Calculated properties

With a dielectric-dependent hybrid + spin-orbit coupling, we obtain for the SrSnO3/SrZrO3 heterojunction, (001) orientation, at the in-plane lattice constant of SrSnO3 a VBO (SrSnO3 − SrZrO3) of -0.113 eV, a calculated band gap E_g of SrSnO3 of 4.28 eV and a calculated band gap E_g of SrZrO3 of 5.89 eV.
With a dielectric-dependent hybrid + spin-orbit coupling, we obtain for the KTaO3/BaTiO3 heterojunction, (001) orientation, at the in-plane lattice constant of BaTiO3 a VBO (KTaO3 − BaTiO3) of -0.413 eV, a calculated band gap E_g of KTaO3 of 3.77 eV and a calculated band gap E_g of BaTiO3 of 3.19 eV.
Calculations on the ZnxCd1−xSe (x = 0.1875)/AlxGa1−xSb (x = 0.75) heterojunction, (110) orientation, at the in-plane lattice constant of ZnTe with HSE06 + spin-orbit coupling yield a VBO (Zn0.1875Cd0.8125Se − Al0.75Ga0.25Sb) of -1.35 eV, a calculated band gap E_g of Zn0.1875Cd0.8125Se of 1.43 eV and a calculated band gap E_g of Al0.75Ga0.25Sb of 1.29 eV.
Calculations on the Mg0.375Cd0.125Zn0.5O/CdxZn1−xO (x = 0.125) heterojunction, (10−10) orientation, at the in-plane lattice constant of Cd0.125Zn0.875O with HSE06 + spin-orbit coupling (remark: this method failed a lab check: barrier for holes) yield a VBO (Mg0.375Cd0.125Zn0.5O − Cd0.125Zn0.875O) of -0.364 eV.
With a dielectric-dependent hybrid + spin-orbit coupling, we obtain for the β-(AlxGa1−x)2O3 (x = 0.375)/β-(InxGa1−x)2O3 (x = 0.125) heterojunction, (001) orientation, at the in-plane lattice constant of β-Ga2O3 (remark: this method failed a lab check: barrier for holes) a VBO (β-Al0.75Ga1.25O3 − β-In0.25Ga1.75O3) of -0.0362 eV.
Calculations on the KxAg1−xTaO3 (x = 0.5)/PbSnO3 heterojunction, (001) orientation, at the in-plane lattice constant of BaTiO3 with a dielectric-dependent hybrid + spin-orbit coupling yield a VBO (K0.5Ag0.5TaO3 − PbSnO3) of -0.226 eV, a calculated band gap E_g of K0.5Ag0.5TaO3 of 3.58 eV and a calculated band gap E_g of PbSnO3 of 3.18 eV.
With a dielectric-dependent hybrid + spin-orbit coupling, we obtain for β-In0.25Ga1.75O3/β-Al0.25In0.25Ga1.5O3 on β-Al0.25In0.25Ga1.5O3(010) (remark: this method failed a lab check: barrier for holes) a VBO (β-In0.25Ga1.75O3 − β-Al0.25In0.25Ga1.5O3) of -0.0481 eV.
With HSE06 + spin-orbit coupling, we obtain for the InxGa1−xN (x = 0.25)/GaN heterojunction, (0001) orientation, at the in-plane lattice constant of ZnO (remark: this method failed a lab check: barrier for holes) a VBO (In0.25Ga0.75N − GaN) of 0.172 eV.
With HSE06 + spin-orbit coupling, we obtain for the In0.75Al0.25As0.3125P0.125Sb0.5625/Hg0.3125Mg0.6875S0.0625Se0.125Te0.8125 heterojunction, (110) orientation, at the in-plane lattice constant of MgSe0.1875Te0.8125 a VBO (In0.75Al0.25As0.3125P0.125Sb0.5625 − Hg0.3125Mg0.6875S0.0625Se0.125Te0.8125) of 0.845 eV, a calculated band gap E_g of In0.75Al0.25As0.3125P0.125Sb0.5625 of 0.211 eV and a calculated band gap E_g of Hg0.3125Mg0.6875S0.0625Se0.125Te0.8125 of 1.55 eV.
With a dielectric-dependent hybrid + spin-orbit coupling, we obtain for PbHfO3/KTaO3 on Sr0.5Ca0.5ZrO3(001) a VBO (PbHfO3 − KTaO3) of 0.773 eV, a calculated band gap E_g of PbHfO3 of 3.50 eV and a calculated band gap E_g of KTaO3 of 3.63 eV.
Calculations on the Si1−xGex (x = 0.90625)/MgS1−xSex (x = 0.3125) heterojunction, (110) orientation, at the in-plane lattice constant of GaAs with HSE06 + spin-orbit coupling yield a VBO (Si0.09375Ge0.90625 − MgS0.6875Se0.3125) of 2.84 eV, a calculated band gap E_g of Si0.09375Ge0.90625 of 0.745 eV and a calculated band gap E_g of MgS0.6875Se0.3125 of 3.99 eV.
With a dielectric-dependent hybrid + spin-orbit coupling, we obtain for the BiAlxSc1−xO3 (x = 0.25)/AgNbxSb1−xO3 (x = 0.25) heterojunction, (001) orientation, at the in-plane lattice constant of BiAl0.25Sc0.75O3 a VBO (BiAl0.25Sc0.75O3 − AgNb0.25Sb0.75O3) of 0.297 eV, a calculated band gap E_g of BiAl0.25Sc0.75O3 of 3.30 eV and a calculated band gap E_g of AgNb0.25Sb0.75O3 of 2.02 eV.
With HSE06 + spin-orbit coupling, we obtain for the Ge/AlxGa1−xAs (x = 0.6875) heterojunction, (110) orientation, at the in-plane lattice constant of GaAs a VBO (Ge − Al0.6875Ga0.3125As) of 1.04 eV, a calculated band gap E_g of Ge of 0.711 eV and a calculated band gap E_g of Al0.6875Ga0.3125As of 1.95 eV.
With HSE06 + spin-orbit coupling, we obtain for the ZnSe/GaAs heterojunction, (110) orientation, at the in-plane lattice constant of Ge a VBO (ZnSe − GaAs) of -0.956 eV, a calculated band gap E_g of ZnSe of 2.32 eV and a calculated band gap E_g of GaAs of 1.31 eV. In experiments on the interface of GaAs with ZnSe, the valence band offset is 0.94 eV (GaAs's edge is the higher, (110) face, ZnSe grown on GaAs, XPS).
With a dielectric-dependent hybrid + spin-orbit coupling, we obtain for the β-Ga2O3/β-AlInxGa1−xO3 (x = 0.5) heterojunction, (010) orientation, at the in-plane lattice constant of β-Ga2O3 (remark: this method failed a lab check: barrier for holes) a VBO (β-Ga2O3 − β-AlIn0.5Ga0.5O3) of 0.0365 eV.
With HSE06 + spin-orbit coupling, we obtain for the InxGa1−xN (x = 0.125)/InxAl1−xN (x = 0.3125) heterojunction, (0001) orientation, at the in-plane lattice constant of GaN (remark: this method failed a lab check: barrier for holes) a VBO (In0.125Ga0.875N − In0.3125Al0.6875N) of 0.0164 eV.
Calculations on the AlxGa1−xN (x = 0.4375)/InxAl1−xN (x = 0.125) heterojunction, (0001) orientation, at the in-plane lattice constant of In0.125Al0.875N with HSE06 + spin-orbit coupling (remark: this method failed a lab check: barrier for holes) yield a VBO (Al0.4375Ga0.5625N − In0.125Al0.875N) of 0.153 eV.
With a dielectric-dependent hybrid + spin-orbit coupling, we obtain for the β-(InxGa1−x)2O3 (x = 0.25)/β-Ga2O3 heterojunction, (001) orientation, at the in-plane lattice constant of β-In0.25Ga1.75O3 (remark: this method failed a lab check: barrier for holes) a VBO (β-In0.5Ga1.5O3 − β-Ga2O3) of 0.00428 eV.
With a dielectric-dependent hybrid + spin-orbit coupling, we obtain for the KNbO3/LaxY1−xScO3 (x = 0.5) heterojunction, (001) orientation, at the in-plane lattice constant of KTaO3 a VBO (KNbO3 − La0.5Y0.5ScO3) of 0.186 eV, a calculated band gap E_g of KNbO3 of 2.90 eV and a calculated band gap E_g of La0.5Y0.5ScO3 of 6.32 eV.
With a dielectric-dependent hybrid + spin-orbit coupling, we obtain for the PbZrxSn1−xO3 (x = 0.75)/LaScO3 heterojunction, (001) orientation, at the in-plane lattice constant of Ba0.5Sr0.5Zr0.5Sn0.5O3 a VBO (PbZr0.75Sn0.25O3 − LaScO3) of 0.677 eV, a calculated band gap E_g of PbZr0.75Sn0.25O3 of 3.54 eV and a calculated band gap E_g of LaScO3 of 6.06 eV.
Calculations on the β-(AlxGa1−x)2O3 (x = 0.625)/β-(AlxGa1−x)2O3 (x = 0.125) heterojunction, (010) orientation, at the in-plane lattice constant of β-AlGaO3 with a dielectric-dependent hybrid + spin-orbit coupling (remark: this method failed a lab check: barrier for holes) yield a VBO (β-Al1.25Ga0.75O3 − β-Al0.25Ga1.75O3) of -0.105 eV.
Calculations on the AlAs/ZnxCd1−xS (x = 0.6875) heterojunction, (110) orientation, at the in-plane lattice constant of GaAs with HSE06 + spin-orbit coupling yield a VBO (AlAs − Zn0.6875Cd0.3125S) of 1.08 eV, a calculated band gap E_g of AlAs of 1.97 eV and a calculated band gap E_g of Zn0.6875Cd0.3125S of 2.57 eV.
With a dielectric-dependent hybrid + spin-orbit coupling, we obtain for the β-Al0.25In0.5Ga1.25O3/β-Al1.25In0.5Ga0.25O3 heterojunction, (010) orientation, at the in-plane lattice constant of β-Ga2O3 (remark: this method failed a lab check: barrier for holes) a VBO (β-Al0.25In0.5Ga1.25O3 − β-Al1.25In0.5Ga0.25O3) of 0.291 eV.
Calculations on the β-Al0.75In0.5Ga0.75O3/β-Ga2O3 heterojunction, (001) orientation, at the in-plane lattice constant of β-Ga2O3 with a dielectric-dependent hybrid + spin-orbit coupling (remark: this method failed a lab check: barrier for holes) yield a VBO (β-Al0.75In0.5Ga0.75O3 − β-Ga2O3) of 0.112 eV.
Calculations on the AlxGa1−xN (x = 0.0625)/AlxGa1−xN (x = 0.6875) heterojunction, (10−10) orientation, at the in-plane lattice constant of Al0.6875Ga0.3125N with HSE06 + spin-orbit coupling (remark: this method failed a lab check: barrier for holes) yield a VBO (Al0.0625Ga0.9375N − Al0.6875Ga0.3125N) of 0.554 eV.
Calculations on the ZnxCd1−xS (x = 0.1875)/GaAs heterojunction, (110) orientation, at the in-plane lattice constant of GaAs with HSE06 + spin-orbit coupling yield a VBO (Zn0.1875Cd0.8125S − GaAs) of -1.40 eV, a calculated band gap E_g of Zn0.1875Cd0.8125S of 2.23 eV and a calculated band gap E_g of GaAs of 1.30 eV.
With HSE06 + spin-orbit coupling, we obtain for the AlxGa1−xN (x = 0.75)/AlxGa1−xN (x = 0.5625) heterojunction, (0001) orientation, at the in-plane lattice constant of Al0.75Ga0.25N (remark: this method failed a lab check: barrier for holes) a VBO (Al0.75Ga0.25N − Al0.5625Ga0.4375N) of -0.141 eV.
Calculations on Ca0.5Pb0.5HfO3/PbSnO3 on Ba0.5Pb0.5HfO3(001) with a dielectric-dependent hybrid + spin-orbit coupling yield a VBO (Ca0.5Pb0.5HfO3 − PbSnO3) of 0.447 eV, a calculated band gap E_g of Ca0.5Pb0.5HfO3 of 4.44 eV and a calculated band gap E_g of PbSnO3 of 2.95 eV.
Calculations on β-Ga2O3/β-Al0.25Ga1.75O3 on β-Al0.75Ga1.25O3(010) with a dielectric-dependent hybrid + spin-orbit coupling (remark: this method failed a lab check: barrier for holes) yield a VBO (β-Ga2O3 − β-Al0.25Ga1.75O3) of -0.0249 eV.
With a dielectric-dependent hybrid + spin-orbit coupling, we obtain for the SrSnO3/PbHfO3 heterojunction, (001) orientation, at the in-plane lattice constant of SrSnO3 a VBO (SrSnO3 − PbHfO3) of -1.44 eV, a calculated band gap E_g of SrSnO3 of 4.28 eV and a calculated band gap E_g of PbHfO3 of 3.46 eV.
Calculations on the Mg0.125Cd0.125Zn0.75O/Mg0.25Cd0.125Zn0.625O heterojunction, (10−10) orientation, at the in-plane lattice constant of ZnO with HSE06 + spin-orbit coupling (remark: this method failed a lab check: barrier for holes) yield a VBO (Mg0.125Cd0.125Zn0.75O − Mg0.25Cd0.125Zn0.625O) of 0.173 eV.
With a dielectric-dependent hybrid + spin-orbit coupling, we obtain for β-AlGaO3/β-Al0.75In0.25GaO3 on β-Al0.25Ga1.75O3(010) (remark: this method failed a lab check: barrier for holes) a VBO (β-AlGaO3 − β-Al0.75In0.25GaO3) of -0.0404 eV.